We ran DFT (PBE) on the (001) orthorhombic perovskite strontium zirconate surface (Pnma) (5.8 Å thick film) and found that its calculated band gap Eg is 3.3 eV.
We ran rVV10 on a P dopant on a C site in NbMo2CN2 (P3m1) (sublattice concentration 1/4) (remark: doubtful: it includes the strain energy of another functional's geometry) and found that its substitution energy is 1.1 eV.
We ran DFT (PBE) on the (101) surface of RuNi (P4/mmm) (6.4 Å film) and found that its mean nearest-neighbor separation is 2.541 Å, its slab thickness between the outermost nuclei is 4.136 Å and its shortest interatomic distance is 2.538 Å.
When NaLaOSe (R3m) is calculated with PBE+D3, the calculated band gap Eg is 2.1 eV.